HfZr2TiO8 in C222, -1.6% uniaxial strain along [001] by PET-OMat-S (machine-learned potential) (remark: without LO-TO splitting) -> highest Γ-point phonon frequency 797 1/cm